1. Sr2GeTe2F2 (P-4m2, tetragonal): SCAN+rVV10 electron effective mass 0.27 electron masses
2. K2HgSe (Fm-3m): WC electron effective mass 0.37 electron masses
3. BaSrO4 (Pmmm, orthorhombic), 1/1 SL: LDA electron effective mass 0.72 electron masses
4. Na2Ge2O5 (C2/m): r2SCAN+D3(BJ)-ATM electron effective mass 0.35 electron masses
5. HgAs2 (Pna2_1, orthorhombic): PBEsol electron effective mass 0.09 electron masses
6. RbKSc2S4 (P-6m2): WC electron effective mass 0.66 electron masses
7. Li3BiSe3S (Cm, monoclinic): LDA electron effective mass 0.55 electron masses
8. KRbZrClI3Br2 (P1, triclinic): r2SCAN+rVV10 (remark: doubtful) electron effective mass 1.61 electron masses
9. SnPb4S2Te3 (Cm, monoclinic): optB86b-vdW electron effective mass 0.13 electron masses
10. Na2LaBiTe2S2 (P2/m, monoclinic): MS2 (remark: doubtful) electron effective mass 0.24 electron masses
11. CuMgZnAlS4 (I-4, tetragonal): LMBJ electron effective mass 0.30 electron masses
12. Sr2InBiO6 (C2/m, monoclinic): r2SCAN electron effective mass 0.40 electron masses
13. AlInGaAsP2 (C2221): r2SCAN electron effective mass 0.16 electron masses
14. AgFe2IO6 (R3): PBEsol (remark: doubtful: two programs disagree under PBEsol) electron effective mass 3.78 electron masses
15. CuAlSnTe4 (I-4, tetragonal): TASK electron effective mass 0.44 electron masses
16. CuAuHgSiSe4 (I-4, tetragonal): HISS electron effective mass 0.11 electron masses
17. CsK3Au2As2 (Pm, monoclinic): TASK electron effective mass 0.40 electron masses
18. Sr2LaAgF8 (I4/mmm): PBEsol electron effective mass 0.62 electron masses
19. CsAlC2O6 (R-3, rhombohedral): r2SCAN-L (remark: doubtful) electron effective mass 0.90 electron masses
20. K4AuHCl2 (P2/m, monoclinic): LDA (VWN) electron effective mass 0.46 electron masses
21. CsRb3Pb4I12 (Pm, monoclinic): PBEsol electron effective mass 0.47 electron masses
22. CsZnTlF4 (I4mm, tetragonal): PBEsol electron effective mass 0.58 electron masses
23. LiClF2 (R-3m, rhombohedral): TASK electron effective mass 1.34 electron masses
24. NaLi2As (R3m, rhombohedral): SG4 (remark: doubtful: the gap is so narrow that the bands may be inverted) electron effective mass 0.08 electron masses